Calculated properties

a (11-20)-oriented Al2B2P3As surface [P3m1] (8.8-Å-thick slab) was studied in r2SCAN, where its VBM depth below vacuum equals 5.25 eV. a (11-20)-oriented RbScHgBr6 surface [P312] (3.5-Å-thick slab) was studied in HSE06, where its calculated bandgap equals 4.33 eV. Within r2SCAN, Na10Pd5S9O [P1] (middle dopant pair) is found to have a calculated maximum bandgap in the neighbourhood of the Fermi energy of 1.215 eV and a calculated E_LUMO − E_HOMO of 1.215 eV. A 2D form of 1T-tantalum ditelluride [P-3m1] (2-layer-thick film) was studied in LDA (VWN), where its near-Fermi-level density of states (DOS, window half-width ≈ 0.2 eV) equals 0.619 states/eV per atom.